r2SCAN+rVV10 run on freestanding (101)-oriented Hf0.5Zr0.5O2 thin film 8 cation layers thick, cut from the ferroelectric orthorhombic Pca2_1 phase, c as the polar axis, Hf layers alternating with Zr layers, each surface carrying 1 adsorbed NH3 per 37 Å² (remark: not checked against measurements; it may have no barrier to the lower form; only metastable) finished: out-of-plane distance between metal-ion layers 1 and 2, numbered from the positively poled face = 1.492 Å, out-of-plane distance between metal-ion layers 2 and 3, numbered from the positively poled face = 1.949 Å, out-of-plane distance between metal-ion layers 3 and 4, numbered from the positively poled face = 1.787 Å, out-of-plane distance between metal-ion layers 4 and 5, numbered from the positively poled face = 1.859 Å, out-of-plane distance between metal-ion layers 5 and 6, numbered from the positively poled face = 1.825 Å, out-of-plane distance between metal-ion layers 6 and 7, numbered from the positively poled face = 1.912 Å
r2SCAN+rVV10 run on unsupported (0001) nanosheet of 6 cation layers taken from the wurtzite polymorph of ZnO (P6_3mc), 2×2 supercell, 1 OH⁻ adsorbed on the positive surface and as many H⁺ on the negative surface per 36 Å² cell (remark: not checked against measurements) finished: out-of-plane distance between metal-ion layers 1 and 2, numbered from the positively poled face = 2.520 Å, out-of-plane distance between metal-ion layers 2 and 3, numbered from the positively poled face = 2.543 Å, out-of-plane distance between metal-ion layers 3 and 4, numbered from the positively poled face = 2.551 Å, out-of-plane distance between metal-ion layers 4 and 5, numbered from the positively poled face = 2.550 Å, out-of-plane distance between metal-ion layers 5 and 6, numbered from the positively poled face = 2.559 Å
r2SCAN+rVV10 run on vacuum-separated ZrO2 (211) slab containing 5 cation planes and constructed from the antipolar orthorhombic structure (space group Pbca), hkl in the 10.1 × 5.3 × 5.1 Å cell setting, NH-for-O substitution at 4 per 91 Å² on each face (remark: not checked against measurements) finished: vertical distance from cation layer 1 to cation layer 2, counted from the surface and averaged over the upper and lower faces = 2.950 Å, vertical distance from cation layer 2 to cation layer 3, counted from the surface and averaged over the upper and lower faces = 2.965 Å
r2SCAN+rVV10 run on a free-standing (01-11) film of 6 cation layers cut from hexagonal (P-3m1) La2O3, indexed on a 3.9 × 3.9 × 6.1 Å cell, 2×1 cell, with 3 × (O replaced by 2 F) on each face per 55 Å² cell (remark: not checked against measurements) finished: vertical distance from cation layer 1 to cation layer 2, counted from the surface and averaged over the upper and lower faces = 3.050 Å, vertical distance from cation layer 2 to cation layer 3, counted from the surface and averaged over the upper and lower faces = 3.022 Å, vertical distance from cation layer 3 to cation layer 4, counted from the surface and averaged over the upper and lower faces = 2.959 Å
r2SCAN+rVV10 run on substrate-free film of 12 cation layers cut parallel to (100) from crystalline GeO2 of the α-PbO2 structure type (Pbcn), indexed with a = 4.3 Å, b = 5.3 Å, c = 4.8 Å, no adsorbates (remark: not checked against measurements) finished: vertical distance from cation layer 1 to cation layer 2, counted from the surface and averaged over the upper and lower faces = 2.117 Å, vertical distance from cation layer 2 to cation layer 3, counted from the surface and averaged over the upper and lower faces = 2.149 Å, vertical distance from cation layer 3 to cation layer 4, counted from the surface and averaged over the upper and lower faces = 2.157 Å, vertical distance from cation layer 4 to cation layer 5, counted from the surface and averaged over the upper and lower faces = 2.154 Å, vertical distance from cation layer 5 to cation layer 6, counted from the surface and averaged over the upper and lower faces = 2.154 Å, vertical distance from cation layer 6 to cation layer 7, counted from the surface and averaged over the upper and lower faces = 2.155 Å